dissociative electron attachment to gas-phase GaH3(AsH3) yielding H⁻ and GaH2(AsH3) by r2SCAN-D4//ωB97X-D3(BJ) (remark: not checked against measurements) -> E_th (thermochemical, 0 K) 2.63 eV
gas-phase ion-pair formation e⁻ + SnMe2I2 → SnMeI2⁻ + CH3⁺ + e⁻ by ωB97M-V//ωB97X-D3(BJ) (remark: not checked against measurements) -> E_th (thermochemical, 0 K) 9.30 eV
the gas-phase dissociative ionization e⁻ + CaF2 → CaF + F⁺ + 2 e⁻ by PBE0-D3(BJ)//ωB97X-D3(BJ) (remark: not checked against measurements) -> E_th (thermochemical, 0 K) 23.25 eV
gas-phase dissociative ionization e⁻ + GaMe2(OH2) → GaMe(OH2) + CH3⁺ + 2 e⁻ by CCSD(T)//ωB97X-D3(BJ) (remark: not checked against measurements) -> E_th (thermochemical, 0 K) 11.27 eV
gas-phase ion-pair formation e⁻ + TeCl(OiPr) → Te(OiPr)⁺ + Cl⁻ + e⁻ by B2GP-PLYP-D3(BJ)//ωB97X-D3(BJ) (remark: not checked against measurements) -> E_th (thermochemical, 0 K) 7.12 eV
gas-phase electron-impact dissociative ionization B2(OH)4 + e⁻ → OH⁺ + HOBB(OH)2 + 2e⁻, parent molecule: tetrahydroxydiboron by B2GP-PLYP-D3(BJ)//ωB97X-D3(BJ) (remark: not checked against measurements) -> E_th (thermochemical, 0 K) 19.19 eV
gas-phase dissociative ionization e⁻ + GaMe2I → GaMeI + CH3⁺ + 2 e⁻ by PBE0-D3(BJ)//ωB97X-D3(BJ) (remark: not checked against measurements) -> E_th (thermochemical, 0 K) 13.02 eV
dipolar dissociation (DD) channel e⁻ + TiF3 → F⁻ + [TiF2]⁺ + e⁻ (gas phase) by B2GP-PLYP-D3(BJ)//ωB97X-D3(BJ) (remark: not checked against measurements) -> E_th (thermochemical, 0 K) 10.85 eV
the gas-phase dissociative electron attachment e⁻ + IrHCl3 → IrCl3⁻ + H by PBE0-D3(BJ)//ωB97X-D3(BJ) (remark: not checked against measurements; a ground state's spin is unsure) -> E_th (thermochemical, 0 K) -0.68 eV
gas-phase dissociative electron attachment e⁻ + AlMe2(NCO) → AlMe(NCO) + CH3⁻ by ωB97M-V//ωB97X-D3(BJ) (remark: not checked against measurements) -> E_th (thermochemical, 0 K) 3.63 eV
gas-phase dissociative electron attachment e⁻ + SnMeCl2 → SnMeCl⁻ + Cl by PBE0-D3(BJ)//ωB97X-D3(BJ) (remark: not checked against measurements) -> E_th (thermochemical, 0 K) 1.38 eV
gas-phase dissociative ionization e⁻ + GeMe(NMe2) → Ge(NMe2)⁺ + CH3 + 2 e⁻ by PBE0-D3(BJ)//ωB97X-D3(BJ) (remark: not checked against measurements) -> E_th (thermochemical, 0 K) 9.15 eV
gas-phase reaction e + TaH2Cl → TaH2 + Cl⁺ + 2e by PBE0-D3(BJ)//ωB97X-D3(BJ) (remark: not checked against measurements; a ground state's spin is unsure) -> E_th (thermochemical, 0 K) 18.16 eV
gas-phase dissociative ionization e⁻ + MoO2Cl(OMe) → MoO2(OMe) + Cl⁺ + 2 e⁻ by PBE0-D3(BJ)//ωB97X-D3(BJ) (remark: not checked against measurements) -> E_th (thermochemical, 0 K) 17.27 eV
gas-phase reaction e + TeF4 → TeF3 + F⁺ + 2e by CCSD(T)//ωB97X-D3(BJ) (remark: not checked against measurements) -> E_th (thermochemical, 0 K) 21.85 eV
dissociative electron attachment to gas-phase GaHI2 yielding H⁻ and GaI2 by PBE0-D3(BJ)//ωB97X-D3(BJ) (remark: not checked against measurements) -> E_th (thermochemical, 0 K) 2.31 eV
the gas-phase dissociative electron attachment e⁻ + HfCl2(NMe2)2 → HfCl(NMe2)2⁻ + Cl by B2GP-PLYP-D3(BJ)//ωB97X-D3(BJ) (remark: not checked against measurements) -> E_th (thermochemical, 0 K) 5.05 eV
gas-phase dissociative electron attachment e⁻ + TiCl4(PMe3) → TiCl3(PMe3) + Cl⁻ by ωB97M-V//ωB97X-D3(BJ) (remark: not checked against measurements) -> E_th (thermochemical, 0 K) -0.57 eV
gas-phase dissociative ionization e⁻ + PHMe → PH⁺ + CH3 + 2 e⁻ by ωB97M-V//ωB97X-D3(BJ) (remark: not checked against measurements) -> E_th (thermochemical, 0 K) 12.88 eV
gas-phase ion-pair formation e⁻ + Ir(EtCp)(CO) → Ir(EtCp)⁻ + CO⁺ + e⁻ by PBE0-D3(BJ)//ωB97X-D3(BJ) (remark: not checked against measurements; a ground state's spin is unsure) -> E_th (thermochemical, 0 K) 16.05 eV
gas-phase electron-impact dissociative ionization Ir(CO)(PF3) + e⁻ → CO⁺ + Ir(PF3) + 2e⁻ by ωB97M-V//ωB97X-D3(BJ) (remark: not checked against measurements) -> E_th (thermochemical, 0 K) 16.12 eV
gas-phase dissociative electron attachment e⁻ + MoMeF3 → MoF3⁻ + CH3 by CCSD(T)//ωB97X-D3(BJ) (remark: not checked against measurements; a ground state's spin is unsure) -> E_th (thermochemical, 0 K) 0.97 eV
gas-phase dissociative ionization e⁻ + TeH(iPr) → TeH + iPr⁺ + 2 e⁻ by r2SCAN-D4//ωB97X-D3(BJ) (remark: not checked against measurements) -> E_th (thermochemical, 0 K) 9.25 eV
the gas-phase dissociative electron attachment e⁻ + W(NH3) → W⁻ + NH3 by B2GP-PLYP-D3(BJ)//ωB97X-D3(BJ) (remark: not checked against measurements) -> E_th (thermochemical, 0 K) 0.19 eV
the gas-phase dissociative electron attachment e⁻ + GeCl3(OEt) → GeCl2(OEt) + Cl⁻ by r2SCAN-D4//ωB97X-D3(BJ) (remark: not checked against measurements) -> E_th (thermochemical, 0 K) 0.21 eV
dipolar dissociation (DD) channel e⁻ + AlF3 → F⁻ + [AlF2]⁺ + e⁻ (gas phase) by CCSD(T)//ωB97X-D3(BJ) (remark: not checked against measurements) -> E_th (thermochemical, 0 K) 11.98 eV
dissociative electron attachment to gas-phase ZrCl3(OAc) producing ZrCl3⁻ and OAc by B2GP-PLYP-D3(BJ)//ωB97X-D3(BJ) (remark: not checked against measurements; a ground state's spin is unsure; spin-contaminated) -> E_th (thermochemical, 0 K) 4.07 eV
MoH2F2⁺ (rearranged) + F + 2e⁻ channel in the electron ionization of gas-phase MoH2F3 by B2GP-PLYP-D3(BJ)//ωB97X-D3(BJ) (remark: not checked against measurements) -> E_th (thermochemical, 0 K) 13.26 eV
gas-phase dissociative electron attachment e⁻ + Ta(NtBu)Br3 → TaBr3 + NtBu⁻ by ωB97M-V//ωB97X-D3(BJ) (remark: not checked against measurements; a ground state's spin is unsure) -> E_th (thermochemical, 0 K) 5.98 eV
dissociative electron attachment to gas-phase N2O yielding O⁻ and N2, parent molecule: nitrous oxide by r2SCAN-D4//ωB97X-D3(BJ) (remark: not checked against measurements) -> E_th (thermochemical, 0 K) 0.73 eV
the gas-phase dissociative electron attachment e⁻ + Ga(O)H → GaH + O⁻ by r2SCAN-D4//ωB97X-D3(BJ) (remark: not checked against measurements) -> E_th (thermochemical, 0 K) 3.07 eV
gas-phase dissociative electron attachment e⁻ + MoO2Cl(NEt2) → MoO2Cl⁻ + NEt2 by ωB97M-V//ωB97X-D3(BJ) (remark: not checked against measurements; a ground state's spin is unsure) -> E_th (thermochemical, 0 K) 0.99 eV